Calculated properties

Compound & Symmetry & Case & Method & Calculated band gap [eV] \\
\hline
SnGeO4 & P21/c & (001) surface, 4.9 Å film & GGA-PBEsol & 1.09 \\